DFT results

Experiment gives LiNbO3 (R3c) an electron affinity of 1.5 eV. Within DFT (PBEsol), the (11-20) surface plane of ferroelectric LiNbO3 (No. 161) (7.7-Å-thick slab) is found to have an electron affinity χ of 4.31 eV.
Within hybrid DFT (HSE06), the (11-20) surface plane of In2GaPAs2 (No. 156) (8.4-Å-thick slab) is found to have an electron affinity χ of 3.78 eV.
Within DFT-LDA, a 2D sheet of GeS is found to have an electron affinity χ of 3.47 eV.
The (11-20) surface plane of ScInN2 (No. 166) (9.9-Å-thick slab) was studied in DFT (PBE), where its electron affinity χ equals 3.85 eV.
Within DFT (PBEsol), a sheet of Ga2SSe (remark: doubtful) is found to have an electron affinity χ of 3.87 eV.
Within HSEsol, In substituting for Ge (next to 2 S and 1 Se) in a sheet of Ge2SSe (1 in 16) (remark: doubtful) is found to have an electron affinity χ of 4.32 eV.
Within DFT (PBE), the (001) surface plane of alpha-LiFeO2-type LiInO2 (4.6-Å-thick slab) is found to have an electron affinity χ of 4.52 eV.
Within DFT (PBE), the (110) surface plane of KRbAu2 (No. 225) (8.7-Å-thick slab) is found to have an electron affinity χ of 2.90 eV.